Calculated properties

P₃Sc₂Y (space group Immm, No. 71); r²SCAN (remark: metallic, and in good metals electrons carry most of the heat); bulk over shear modulus 1.46; longitudinal sound speed 7.05 km/s; transverse sound speed 4.22 km/s; mean sound speed 4.67 km/s; Debye temperature 510 K; minimum lattice thermal conductivity 1.2 W/(m K)
Al₂CrPd₉ (space group P4/mmm, No. 123); r²SCAN (remark: metallic, and in good metals electrons carry most of the heat); bulk over shear modulus 3.15; longitudinal sound speed 4.99 km/s; transverse sound speed 2.35 km/s; mean sound speed 2.65 km/s; Debye temperature 323 K; minimum lattice thermal conductivity 0.90 W/(m K)
Mn₂S₆Sn (space group C2/m, No. 12); r2SCAN+rVV10; bulk over shear modulus 1.60; longitudinal sound speed 4.22 km/s; transverse sound speed 2.46 km/s; mean sound speed 2.73 km/s; Debye temperature 300 K; minimum lattice thermal conductivity 0.69 W/(m K)
Y3Co4Ga4 (space group I-43m); r²SCAN (remark: metallic, and in good metals electrons carry most of the heat); bulk over shear modulus 2.39; longitudinal sound speed 4.60 km/s; transverse sound speed 2.38 km/s; mean sound speed 2.66 km/s; Debye temperature 306 K; minimum lattice thermal conductivity 0.77 W/(m K)
O₇PuSTe (space group P2₁/c, No. 14); r2SCAN+rVV10; bulk over shear modulus 1.58; longitudinal sound speed 4.11 km/s; transverse sound speed 2.41 km/s; mean sound speed 2.67 km/s; Debye temperature 338 K; minimum lattice thermal conductivity 0.90 W/(m K)
Sr3Sc2O6 (space group I4/mmm); r²SCAN; bulk over shear modulus 2.07; longitudinal sound speed 6.41 km/s; transverse sound speed 3.48 km/s; mean sound speed 3.88 km/s; Debye temperature 468 K; minimum lattice thermal conductivity 1.2 W/(m K)
ZrSnSe4 (space group Imm2); r2SCAN+rVV10; bulk over shear modulus 1.98; longitudinal sound speed 2.99 km/s; transverse sound speed 1.64 km/s; mean sound speed 1.83 km/s; Debye temperature 183 K; minimum lattice thermal conductivity 0.39 W/(m K)
La2Ni9Ga (space group Cmmm); r²SCAN (remark: metallic, and in good metals electrons carry most of the heat); bulk over shear modulus 2.43; longitudinal sound speed 5.10 km/s; transverse sound speed 2.63 km/s; mean sound speed 2.95 km/s; Debye temperature 362 K; minimum lattice thermal conductivity 0.98 W/(m K)
F₄H₈N₂OV (space group Pna2₁, No. 33); r2SCAN+U+rVV10; bulk over shear modulus 1.96; longitudinal sound speed 5.13 km/s; transverse sound speed 2.83 km/s; mean sound speed 3.15 km/s; Debye temperature 472 K; minimum lattice thermal conductivity 1.5 W/(m K)
Ge₄La₂Pt₃Zr (space group P4̄m2, No. 115); r²SCAN (remark: metallic, and in good metals electrons carry most of the heat); bulk over shear modulus 3.07; longitudinal sound speed 4.18 km/s; transverse sound speed 1.99 km/s; mean sound speed 2.24 km/s; Debye temperature 244 K; minimum lattice thermal conductivity 0.61 W/(m K)
In₄NiRuSr₂ (space group Amm2, No. 38); r²SCAN (remark: metallic, and in good metals electrons carry most of the heat); bulk over shear modulus 1.87; longitudinal sound speed 3.60 km/s; transverse sound speed 2.01 km/s; mean sound speed 2.24 km/s; Debye temperature 231 K; minimum lattice thermal conductivity 0.51 W/(m K)
Ca₂F₂Te (space group I4/mmm, No. 139); r²SCAN; bulk over shear modulus 1.89; longitudinal sound speed 4.92 km/s; transverse sound speed 2.74 km/s; mean sound speed 3.05 km/s; Debye temperature 337 K; minimum lattice thermal conductivity 0.80 W/(m K)